Experimentally, MgBi2O6 (trirutile, P42/mnm) has a band gap of 1.61 eV. MS-PBEl predicts that magnesium bismuth oxide (MgBi₂O₆) (P3̄1m, #162) has a calculated smallest direct gap of 0.590 eV.